| Compound | Space group | Method | Remark | Result |
|---|---|---|---|---|
| Y₃Ni intermetallic | Cmcm | r²SCAN, for the best-conducting or the mean polarisation | above a zero of ε1 at 0.72 eV that is too damped to count | lowest plasmon energy for the most conductive or the average polarisation 12.26 eV |
| Mg3GeN | Pm-3m | DFT (PBEsol) | - | density ρ 3.48 g/cc; density of states at the Fermi level 0.66 per eV per atom |
| DyMoB4 | Pbam | r2SCAN meta-GGA | - | fully quasi-harmonic mean linear thermal expansivity at T = 300 K computed with r2SCAN 5.3 10⁻⁶/K; percentage of the positive CTE contribution offset by negative-Grüneisen modes at 300 K (r2SCAN) 0.0 % |
| Li3Cu6Cl5 | P4/mmm | r2SCAN meta-GGA | - | solar absorptance α_s (flat surface) 69 %; ω_p,mid/ω_p,max (principal values) 1 |